DFT results

| compound | space group | theory | result |
|---|---|---|---|
| Ga<sub>7</sub>As<sub>6</sub>Sb | R3m | r²SCAN | D<sub>calc</sub> 5.317 g/cc; average nearest-neighbor distance ⟨d<sub>NN</sub>⟩ 2.464 Å; a 4.058 Å; c-axis lattice parameter 69.60 Å; average distance from the As site to its 4 nearest neighbors 2.470 Å |
| Lu<sub>4</sub>AsTe<sub>3</sub> | Cmmm | r²SCAN | D<sub>calc</sub> 9.078 g/cc; average nearest-neighbor distance ⟨d<sub>NN</sub>⟩ 2.872 Å; a 8.509 Å; unit-cell edge length b 11.94 Å; c-axis lattice parameter 4.167 Å; average distance from the Lu site to its 6 nearest neighbors 2.987 Å |
| La<sub>6</sub>Co<sub>2</sub>Pd | P-31m | r²SCAN | D<sub>calc</sub> 5.900 g/cc; average nearest-neighbor distance ⟨d<sub>NN</sub>⟩ 2.778 Å; a 7.135 Å; c-axis lattice parameter 6.752 Å; average distance from the Pd site to its 6 nearest neighbors 2.937 Å |
| BaRuPtO<sub>6</sub> | P-31m | r²SCAN | D<sub>calc</sub> 6.483 g/cc; average nearest-neighbor distance ⟨d<sub>NN</sub>⟩ 2.029 Å; a 5.294 Å; c-axis lattice parameter 11.17 Å |